compound & symmetry & case & method & result & measured \\
\hline
Ni4MgAs2 & P4_2/mnm & - & DFT (r2SCAN) & cell volume per atom 13 Å³/atom & - \\
ScTlSe2(0001) surface & R-3m & - & r2SCAN+rVV10 & surface energy σ 0.3 J/m² & - \\
Ti2NbCN2 & P63mc & - & DFT (r2SCAN) & ω_log (r2SCAN) 32.5 meV; defect-free London length λ_L with the r2SCAN functional 78 nm; clean-limit coherence length (r2SCAN) 14 nm; superconducting gap variation over the Fermi surface (r2SCAN) 41 %; twice the first moment of the Eliashberg function α²F(ω) in r2SCAN 1446 meV² & - \\
AgIrMg2 & P4/mmm & - & DFT (r2SCAN) & rigidity modulus 46 GPa; Young's modulus 119 GPa & - \\
CuInTe2 & I-42d & - & r2SCAN+rVV10 & calculated direct gap E_g^dir 0.46 eV & band gap 0.95 eV (chalcopyrite, 298 K) \\
VMg3O4 & Pm-3m & temperature: 300 & Boltzmann equation in PET-OMat, on a structure that the potential relaxed and DFT didn't & mean frequency-normalised phonon linewidth at 300 K from MLIP-based Boltzmann transport 1.04 %; relative coherence contribution to the lattice thermal conductivity at 300 K (BTE, machine-learned potential) 2.07 %; fraction of the scattering of heat-carrying phonons arising from four-phonon (4ph) processes at 300 K in a Boltzmann transport calculation with a machine learning interatomic potential (MLIP) 9.9 %; Λ_50 at 300 K (phonon BTE, MLIP) 43.5 nm & - \\
Li3Al2Ge3 & P63/mcm & - & DFT (r2SCAN) & net spin moment 0.0 μ_B/atom & - \\
MnMg4O5 & I4/m & temperature: 300 & r2SCAN+U & 4-phonon to total scattering rate ratio τ_4ph⁻¹/τ_tot⁻¹ for heat-carrying modes (phonon BTE, r2SCAN+U, 300 K) 6.0 %; mean free path at which the normalized cumulative κ_ph reaches 0.5 at 300 K in r²SCAN+U BTE calculations 84.1 nm & - \\